DFT results

crystal & space group & functional & N(E$_F$) including spin-orbit coupling [per eV per atom] \\
\hline
NiRh$_2$Sn & I4/mmm, #139 & r²SCAN & 0.68 \\
AlGe$_3$Pt$_4$Sr$_2$ & P$\bar{4}$m2, #115 & r²SCAN & 0.52 \\